Simulation summary

CaGaAl2 in Pnma, (001) face, film thickness 11.3 Å by TM → work function 3.75 eV
ordered Sn0.25Si0.75 in P-4m2, neutral vacancy on the Si sublattice (VSi) (next to 4 Si), 32 atoms per supercell by DFT-r2SCAN → calculated gap between filled and empty levels 0.000 eV
CuZnOS in P3m1, (11-20) surface, 6.6 Å film by PBEsol+DMFT → largest lasting moment of a d shell in the paramagnet 0.054 μB, largest instantaneous moment of a d shell 0.588 μB
Mg2MnSe3 in Cm by DFT-HSE06 (remark: not the ground state) → calculated widest gap near the Fermi level 2.831 eV, calculated gap between filled and empty levels 2.831 eV, largest spin moment on one atom 4.499 μB